Simulation summary

crystal, symmetry, system, method, remark, result
In₅Ga₃Se₈, "Pm, #6", -, HSE06+D3(BJ), -, ΔHf -0.60 eV/atom
V₃Ru, "Fm3̄m, #225", "(110) facet, 8.4 Å thick", hybrid DFT (HSE06), -, DOS within ~0.2 eV of EF 0.711 states/eV per atom
MgCd₃S₄, "P4̄3m, #215", -, DFT (LDA), doubtful: it includes the strain energy of another functional's geometry, mixing energy relative to CdS and MgS in the F4̄3m structure -0.076 meV/atom
Pt₂AuAg₃, "P3̄m1, #164", -, GAM, -, DOS within ~0.4 eV of EF 0.369 states/eV per atom
AlBiS₂, "R3̄m, #166", "(112̄0) facet, 10.5 Å thick", DFT-PBEsol, -, specific surface energy 0.52 J/m²
Mn₂Ga₂Ge, "P3̄m1, #164", "neutral germanium on the manganese site, calculated in a cell of 30 atoms", HISS, -, DOS within ~0.4 eV of EF 0.332 states/eV per atom; degree of spin polarisation around EF -14.79 %; total spin moment per cell 37.26 μB; maximum spin magnetic moment on a single atom 3.906 μB
GaAl₇P₈, "P3m1, #156", "neutral phosphorus vacancy (site 2 of 8), 48-atom supercell, referenced to the pure elements", WC, doubtful: it includes the strain energy of another functional's geometry, defect formation energy 4.01 eV
SrNiF₄, -, "(010) thin film, slab thickness of about 7 Å, indexed in the ordered cell, F atoms nearest the surface replaced with H", DFT (r2SCAN), -, E_vac − E_VBM 5.66 eV